Calculated properties

r2SCAN+D3(BJ) gives In₃Se₂S₂ (C2/m) an E_form of -0.72 eV atom⁻¹.